Calculated properties

HfSSe in P2/m, two-dimensional crystal, 1 layer; PBE+D3(BJ); cleavage energy 0.41 J/m2